First-principles data

At the DFT (r2SCAN) level, rhombohedral ScCuS2 (space group R3m, rhombohedral) shows a lowest zone-center optical phonon frequency (negative if imaginary) of 75.86 cm^-1, an average high-frequency dielectric constant of 9.055, an average lattice thermal conductivity at 300 K of 2.223 W/mK, a lattice thermal conductivity perpendicular to the c axis at 300 K of 2.465 W/mK, a lattice thermal conductivity κ_L along c at 300 K of 1.738 W/mK and an average lattice thermal conductivity of the isotopically pure crystal at 300 K of 2.228 W/mK. According to DFT (PBEsol), tetragonal Li2PbGeS4 (space group I-42m, tetragonal) (in the Li2PbGeSe4 lattice) has a lowest zone-center optical phonon frequency (negative if imaginary) of -64.51 cm^-1, an average high-frequency dielectric constant of 7.332, a zero-frequency electronic refractive index (directional average) of 2.708 and a Δn (n_e − n_o) of 0.159. At the DFT (PBEsol) level, tetragonal RhAu2Zn3 (space group P4/mmm, tetragonal) shows a lowest zone-center optical phonon frequency (negative if imaginary) of 54.17 cm^-1, a ρ_ph(300 K) in the ab plane of 8.598 uOhm cm, a phonon-induced electrical resistivity in the c direction at 300 K of 8.274 uOhm cm, an electron-phonon coupling constant λ of 0.296 and an electron mean free path at 300 K of 14.94 nm. At the DFT (r2SCAN) level, tetragonal B2NP (space group I-42d, tetragonal) shows a lowest zone-center optical phonon frequency (negative if imaginary) of 412.2 cm^-1, an average lattice thermal conductivity at 300 K of 180.8 W/mK, a lattice thermal conductivity perpendicular to the c axis at 300 K of 186.1 W/mK, a lattice thermal conductivity κ_L along c at 300 K of 170.2 W/mK and an average lattice thermal conductivity of the isotopically pure crystal at 300 K of 195.1 W/mK.